Calculated properties

Within rev-vdW-DF2//r²SCAN+rVV10, the reaction O-H* + SiH4 → O-SiH3* + H2 (first ligand exchange) on α-cristobalite SiO2(101) with 4.9 single silanols per nm² (1.63 nm² cell) (remark: r2SCAN+rVV10 missed its lab check on barriers) is found to have an activation barrier (from the adsorbed state) of 1.59 eV, a transition-state energy (relative to the separated reactants) of 1.39 eV, a reverse barrier (from the adsorbed products) of 2.29 eV and an overall barrier (largest rise from any state to a later one, desorption included) of 1.59 eV.
Within r²SCAN+rVV10, the reaction toluidine → toluidine* (which only swaps a proton with the surface; toluidine = p-toluidine) on amorphous HfO2 with 6.7 OH per nm² (1.19 nm² cell) (remark: this method missed its lab check on barriers; one patch of a glass that a learned potential made; the step only swaps a proton, and leaves the molecule whole) is found to have an activation barrier (from the adsorbed state) of 1.19 eV and a transition-state energy (relative to the separated reactants) of -0.36 eV.
The ligand transfer F* + SiCl3(CH3) → Cl* + SiFCl2(CH3), which hands Cl to a top Zn atom (originally bonded to 4 F and 1 O) on fluorinated hexagonal wurtzite (P6_3mc) ZnO(10-10) with 11.9 F/nm² (1.34 nm² cell) was studied in rev-vdW-DF2//r²SCAN+rVV10 (remark: r2SCAN+rVV10 missed its lab check on barriers; the surface is metastable, as it has a lower form), where its activation barrier (from the adsorbed state) equals 0.60 eV, its transition-state energy (relative to the separated reactants) equals 0.17 eV, its reverse barrier (from the adsorbed products) equals 0.93 eV and its overall barrier (largest rise from any state to a later one, desorption included) equals 0.60 eV.
The reaction SiH4(g) → SiH3* + H* (dissociative adsorption; SiH3 goes to the P atom and H to the In atom) at two bonded surface atoms (bare In and bare P) on bare InP(110) (1.47 nm² cell) was studied in r²SCAN+rVV10 (remark: this method missed its lab check on barriers), where its activation barrier (from the adsorbed state) equals 1.21 eV, its transition-state energy (relative to the separated reactants) equals 0.85 eV, its reverse barrier equals 1.59 eV and its overall barrier (largest rise from any state to a later one) equals 1.21 eV.
The reaction Si-N + H2S → Si-SH + H-N of one molecule with one Si-N bond in SiN:H (amorphous, H content 20 at.%, model Si44N62H26) (mean over 3 typical bonds) was studied in PBE0-D3(BJ) on r²SCAN+rVV10 geometries (remark: barely checked against measurements; the glass is a bond-switching model; probably about 0.2 eV too low, to judge by coupled cluster on molecules; many such bonds gave no path; at some sites the attacked bond doesn't fully break; at some sites a higher saddle may lie on the way), where its activation barrier (from the molecule's lowest state beside the bond) equals 2.02 eV.
Within r²SCAN+rVV10, the etch step *MoOCl2 + *Cl → MoOCl3(g) (the Mo is an adatom, and takes Cl from the terrace) on Cl-covered Mo(110) (3.6 Cl atoms per nm² on the terrace) (1.12 nm² cell) (remark: not checked against measurements; a higher saddle may lie on the way; the saddle may be that of another motion) is found to have an activation barrier of 0.74 eV.
Within rev-vdW-DF2 on r²SCAN+rVV10 geometries, the reaction Si-O + H2O → Si-OH + H-O of one molecule with one Si-O bond in OSG network (SiCOH) of composition Si27C18O45H54 with 1.5 silicon atoms per CH3 group (at the bond with the lowest transition state found) (remark: barely checked against measurements; the glass is a bond-switching model; probably about 0.2 eV too low, to judge by coupled cluster on molecules) is found to have an activation barrier (from the molecule's lowest state beside the bond) of 1.28 eV.
Within ωB97M-V//r²SCAN+rVV10, the reaction Si2H6(g) + H* → SiH3* + SiH4(g) (exchange with a surface group; the two bonds swap partners) at a surface Ge atom on Ge(001)-(2×1):H (2.56 nm² cell) (remark: not checked against measurements) is found to have an activation barrier (from the adsorbed state) of 2.58 eV, a transition-state energy (relative to the separated reactants) of 2.07 eV, a reverse barrier (from the adsorbed products) of 2.79 eV and an overall barrier (largest rise from any state to a later one, desorption included) of 2.58 eV.